Simulation summary

With DFT-PBE, we obtain for cubic Co₇Ni (#229) a D_calc of 8.81 g/cc, an E_compound − E_competing phases of 105 meV/atom, an E_coh of 4.90 eV atom⁻¹ and a density of states at the Fermi level of 1.15 per eV per atom.

Calculations on orthorhombic VOF (#31) with r2SCAN+U+rVV10 yield an atomic volume of 11 Å3/atom.

With DFT-HSE06, we obtain for triclinic NaLi₅(CO₃)₃ (#1) a calculated band gap E_g of 6.8 eV.

Calculations on monoclinic ordered Na₀.₄Li₀.₆N₃ (#12) with DFT-r2SCAN yield an enthalpy of formation of -0.1 eV atom⁻¹.

With r2SCAN+rVV10, we obtain for Ba3LaAs3 (R3c) an atomic volume of 33 Å3/atom.

With DFT-HSE06, we obtain for orthorhombic BaAg₂ZrS₄ (#23) a calculated minimum vertical gap between the valence and conduction bands of 2.04 eV and a D_calc of 4.63 g/cc.

Calculations on rhombohedral NiCl₂ (#166) with DFT-HSE06 yield a calculated band gap E_g of 4.3 eV. In the lab, NiCl2 (R-3m) shows a band gap of 4.7 eV.

With DFT-r2SCAN, we obtain for Na4FeO3 (Cmc21) an E_compound − E_competing phases of 1 meV/atom.